compound; case; functional; ΔE_ZPE (separated reactants → separated products) [eV]
β-Si3N4(0001) surface with 6.0 NH2 groups and 6.0 NH groups per nm²; etch step (*N)2(*NH)Si(OCH3) + HCl(g) → (*N)2(*NH)SiCl + CH3OH(g) (HCl replacing OCH3), simulation cell of 1.50 nm²; r²SCAN+rVV10; 0.08